Calculated properties

Calculations on a (010)-oriented monoclinic chromium metaphosphate surface (P2$_{1}$/c, No. 14) (outermost layer O, subsurface PO, from the bulk band edges) with r2SCAN+U yield a CBM depth below vacuum of 4.8 eV. Calculations on a (130)-oriented orthorhombic BaYAgSe$_{3}$ surface (Cmcm, No. 63) (outermost layer Ag, subsurface BaSe, from the bulk band edges) with r2SCAN+rVV10 yield a CBM depth below vacuum of 2.8 eV. With r2SCAN meta-GGA, we obtain for a (11$\bar{2}$0)-oriented rhombohedral AuRuF$_{6}$ surface (R$\bar{3}$, No. 148) (outermost layer F, subsurface F, F and AuRu, from the bulk band edges) a CBM depth below vacuum of 7.6 eV. Calculations on a (001)-oriented monoclinic CaNb(PO$_{4}$)$_{2}$ surface (C2/m, No. 12) (outermost layer a half-occupied layer of Ca, subsurface O, from the bulk band edges) with r2SCAN meta-GGA yield a CBM depth below vacuum of 1.9 eV. With r2SCAN+U, we obtain for a (001)-oriented monoclinic K$_{2}$Co(HPO$_{3}$)$_{2}$·2H$_{2}$O surface (C2/m, No. 12) (outermost layer H, subsurface O, from the bulk band edges) a CBM depth below vacuum of 1.7 eV. Calculations on the (310) surface of NaBa4Sb3O12 (Im-3m) (ending in O (out of 3 O) over O, from the bulk band edges) with HSE06 hybrid DFT yield a CBM depth below vacuum of 2.8 eV. With HSE06 hybrid DFT, we obtain for a (001)-oriented triclinic Cu$_{2}$WO$_{4}$ surface (P$\bar{1}$, No. 2) (outermost layer a half-occupied layer of Cu, subsurface CuO, from the bulk band edges) a CBM depth below vacuum of 3.7 eV. Calculations on a (10$\bar{1}$1)-oriented rhombohedral Na$_{2}$Hf(OH)$_{6}$ surface (R$\bar{3}$, No. 148) (outermost layer H, subsurface O and Na, from the bulk band edges) with r2SCAN+rVV10 yield a CBM depth below vacuum of 0.0 eV.